{"compound": "F4̄3m AlSb(110) deposited on I4̄2d AgGaTe₂(110)", "method": "HSE06", "remark": "not checked against measurements", "valence band offset E_v(AlSb) − E_v(AgGaTe₂) [eV]": 0.20, "conduction band offset E_c(AlSb) − E_c(AgGaTe₂) [eV]": 0.68}
{"compound": "interface of BaₓPb₁₋ₓTiO₃ (x = 0.5) with SrSnO₃ (substrate: SrSnO₃(001))", "method": "a dielectric-dependent hybrid with spin–orbit coupling", "valence band offset E_v(Ba₀.₅Pb₀.₅TiO₃) − E_v(SrSnO₃) [eV]": 1.415, "calculated bandgap of Ba₀.₅Pb₀.₅TiO₃ [eV]": 2.640, "calculated bandgap of SrSnO₃ [eV]": 4.281}
{"compound": "TaPt₂/diamond(111)", "method": "r²SCAN", "interface energy [J/m²]": 3.50}
{"compound": "Pt(001)/Re-terminated ReB₂(0001) (rhenium diboride type) interface", "method": "r2SCAN+rVV10", "work of separation (WoS) [J/m²]": 5.44, "min(W_sep, 2γ_metal) [J/m²]": 5.00, "contact angle (CA) [degrees]": 0, "interfacial distance [Å]": 2.06}
{"compound": "NbIr₃/GaN(0001̄)", "method": "r2SCAN with HSE06 band edges", "remark": "this method failed its lab check", "electron Schottky barrier [eV]": 2.19, "hole Schottky barrier [eV]": 0.96}
{"compound": "PtSn₄/InAs(110)", "method": "r²SCAN", "interface energy [J/m²]": 0.47}
{"compound": "LaIr₅/ZnO(101̄0)", "method": "r2SCAN with HSE06 band edges", "remark": "this method failed its lab check", "electron Schottky barrier [eV]": -0.13, "hole Schottky barrier [eV]": 2.63}
{"compound": "Ir(111)/MgF₂(101) (rutile type) interface", "method": "r2SCAN+rVV10", "remark": "this method failed a lab check: a work of adhesion's change between two substrates", "work of separation (WoS) [J/m²]": 0.54, "min(W_sep, 2γ_metal) [J/m²]": 0.54, "contact angle (CA) [degrees]": 144}
{"compound": "Co(0001)/BaWO₄(001) (scheelite type) interface", "method": "r2SCAN+rVV10", "remark": "this method failed a lab check: a work of adhesion's change between two substrates", "work of separation (WoS) [J/m²]": 0.69, "min(W_sep, 2γ_metal) [J/m²]": 0.69, "contact angle (CA) [degrees]": 137}
{"compound": "P4/nmm Ba₂OTe(001)/Pbca HfO₂(001) interface", "method": "r2SCAN+rVV10", "work of interfacial separation [J/m²]": 0.60, "shortest film–substrate distance [Å]": 2.74, "potential step due to the interface dipole [eV]": -0.90}
{"compound": "Nb3Te on Ge(110)", "method": "r2SCAN with HSE06 band edges", "remark": "this method failed its lab check", "electron Schottky barrier [eV]": 0.70, "hole Schottky barrier [eV]": -0.05}
{"compound": "YRh₅/H-terminated diamond(111)", "method": "r2SCAN with HSE06 band edges", "remark": "this method failed its lab check", "electron Schottky barrier [eV]": 3.32, "hole Schottky barrier [eV]": 1.97}